Simulation summary

compound & symmetry & theory & average volume per atom [Å³/atom] \\
\hline
Mg2NiO3 & C2/m & r²SCAN+U & 9 \\
Li2TaVO6 & R3 & r²SCAN+rVV10 & 10 \\
iron nickel arsenide (FeNiAs$_{2}$) & No. 51 & r²SCAN & 14 \\
cobalt aluminum silicide (CoAlSi) & No. 216 & r²SCAN & 13 \\
actinium manganese silicide (Ac$_{3}$MnSi$_{5}$) & No. 189 & r²SCAN & 24 \\
zinc-blende AlP & F-43m & r²SCAN & 21 \\
barium copper oxide (BaCu$_{2}$O$_{4}$) & No. 88 & r²SCAN+U & 13 \\
beryllium cobalt oxide (BeCo$_{2}$O$_{4}$) & No. 62 & r²SCAN+U & 8 \\